Simulation summary

Calculations on monoclinic Mg(OH)2·H2O [C2, no. 5] with vdW-DF-cx yield an E_f of -1.45 eV/atom.
Calculations on Cs3CuO2 [P21/m] with r2SCAN yield a cell volume per atom of 28.1 Å³ per atom.
Calculations on tetragonal BeMgGe [P4/nmm, no. 129] with r2SCAN yield a cell volume per atom of 15.4 Å³ per atom.
With r2SCAN+rVV10, we obtain for trigonal Na2C6O [P-3m1, no. 164] a cell volume per atom of 12.0 Å³ per atom.